Simulation summary

crystal & space group & system & method & remark & result \\
\hline
amorphous SiO2 between Ru(0001) electrodes with 1.1 more O per nm² & - & O atom (bonded to 1 Si at 1.58 Å and 1 Ru at 2.00 Å with an angle of 119°; 2.0 Å into the amorphous SiO2 from the electrode's outer plane) in a stack & r2SCAN ΔSCF & atoms' shifts narrowly missed their lab check; one small model of the interface; the oxide's binding energies are probably too high & O 1s binding energy relative to the Fermi level, calibrated to one measured line 530.11 eV \\
reaction CH* → C* + H* on Si-terminated PtSi(011) (axes b < a < c) & - & - & RPBE//rev-vdW-DF2 & not checked against measurements; the surface itself rearranges & ΔrE for separately adsorbed species 0.64 eV \\
N_O in the W(110)/a-HfO2/W(110) stack with 6.2 excess O per nm² & - & 9.4 Å from the electrode's outer plane at interface 1, in the amorphous HfO2, at a site bonded to 4 Hf, 8.8×10¹³ per cm² & LAK & one site in one model & formal charge state of the defect at the electrode's EF -1 e; number of electrons donated to the metal gate by the defect, Bader partitioning -0.40; charge state of the N atom by Bader charge partitioning -1.81 e \\
gas-phase reaction [Mg(OiPr)2]2 → 2 Mg(OiPr)2 & - & - & a collision-limit estimate on PBE0-D3(BJ) & not checked against measurements & maximum possible log10 k∞ at 200 °C, k∞ in s⁻¹ -11.7; maximum possible log10 k∞ at 300 °C, k∞ in s⁻¹ -6.0; maximum possible log10 k∞ at 400 °C, k∞ in s⁻¹ -2.0 \\
Mo & #229 & adsorbed atomic F on the (110) surface, unreconstructed, with the step along [1-11], on the vicinal (5 4 -1) surface with terraces 11.5 Å wide, one F per 8.1 Å of step, with F at the step, bonded to 2 Mo of the step's edge & GGA-PBEsol & - & vertical position with respect to the bulk-terminated step edge (positive upward) 1.28 Å; Δx from the unrelaxed step edge (+x towards the lower terrace) 0.66 Å; shortest fluorine-molybdenum distance 2.08 Å \\
interstitial H2 molecule in 2:1:2 amorphous In-Ga-Zn oxide (ratio In:Ga:Zn) & - & - & HSE & a learned potential made the glass; not checked against measurements & spread (1σ) over sites adjacent to voids in the lowest elementary-step barrier for H2 cleavage into one cation-bound H and a hydroxyl at charge 0 0.05 eV; spread (1σ) over sites adjacent to voids in the lowest barrier for an elementary H2 diffusion step at charge 0 0.28 eV \\
bare amorphous InGaZnO4 & - & surface In atom (bonded to 4 O, and to O of the adsorbate; 1.2 Å below the adsorbate-free surface's top heavy atom) beside reacted hexafluoroacetylacetone (enol) (split into C5HF6O2 (on In and Zn) and H (on O)), coverage 0.86 per nm² & PBEsol ΔSCF on r2SCAN+rVV10 geometries & its lab check passed, but had no case like this; one small patch, and a learned potential made the glass; its calibration, in a metal, may not carry over; other products may be lower & In 3d5/2 core-electron binding energy (CEBE) from the adsorbate-free substrate's vacuum level on a scale anchored to one measured line 450.74 eV \\
In2O3 with an amorphous structure & - & O atom (bonded to 3 In; 2.60 Å from the defect) at interstitial H (charge -1; as H on metal; nearest metals In at 1.9 Å, In at 2.0 Å, In at 2.9 Å, In at 3.1 Å and In at 3.1 Å) & r²SCAN & not checked against measurements; a learned potential made the glass; usually not the lowest form at this charge; without the cell's charged background, about 0.2 eV higher per unit of positive charge; with the core hole its sign may differ & initial-state O 1s core-level shift (CLS) from the mean O binding energy in the defect-free film -0.32 eV; O 1s binding energy shift in the initial-state approximation, relative to the same atom without the defect -0.26 eV \\